{"compound": "h-boron nitride", "system": "vacancy–Si defect pair (V_N–Si_B), at the measured lattice, charge +1, spin 1/2, about C2 symmetry, nucleus: B with 3 N at 1.43 to 1.44 Å, 2.45 Å from the atom with the most spin, mean of 2 alike", "method": "HSE06", "remark": "in a test radical the isotropic part was over 25% off the all-electron value", "¹¹B Fermi contact term A_iso [MHz]": 13.7, "¹¹B anisotropic hyperfine constant b (A∥ = a + 2b) [MHz]": 1.81}